Calculated properties

## Ga3Te2Se (Cm)
PBE+D3(BJ) results
hole mass (harmonic mean over directions): 0.298 m_e

## HfGe2N4 (Fd-3m)
BLYP results
hole mass (harmonic mean over directions): 0.919 m_e

## Hf3S4Se2 (C2/m)
rev-vdW-DF2 results
hole mass (harmonic mean over directions): 0.303 m_e

## ordered Sn0.5Si0.5O2 (C222_1)
DFT (r2SCAN) results
remark: doubtful
hole mass (harmonic mean over directions): 3.932 m_e

## Al2Ga2InYN6 (P1)
rev-vdW-DF2 results
hole mass (harmonic mean over directions): 1.318 m_e
energy of mixing from YGaAlN3 and InGaAlN3 in the P21 structure: 2.730 meV/atom

## Zn2CdMgO4 (Amm2)
DFT (PBEsol) results
hole mass (harmonic mean over directions): 0.481 m_e
shear modulus (Hill average): 27.03 GPa
Young's modulus (Hill average): 75.13 GPa
highest zone-centre vibration of the computed cell: 574.7 cm⁻¹
energy of mixing from MgZnO2 and CdZnO2 in the Cmmm structure: 16.01 meV/atom
Poisson's ratio (Hill average): 0.389

## SnMg2GeO6 (R3)
DFT (PBE) results
remark: doubtful
hole mass (harmonic mean over directions): 1.978 m_e

## ordered SnS0.5Se0.5 (Pmc2_1), two-dimensional (2D) nanosheet, 3 ML
rev-vdW-DF2 results
hole mass (harmonic mean over directions): 0.307 m_e

## TaNaO3 (R-3)
DFT (r2SCAN) results
remark: doubtful
hole mass (harmonic mean over directions): 2.363 m_e

## HfZrPbSrO6 (I-4)
DFT (PBE) results
remark: doubtful
hole mass (harmonic mean over directions): 1.460 m_e

## HfMgO3 (C2/m)
DFT (PBE) results
hole mass (harmonic mean over directions): 2.117 m_e

## B-Ta2O5
DFT (PBEsol) results
hole mass (harmonic mean over directions): 3.875 m_e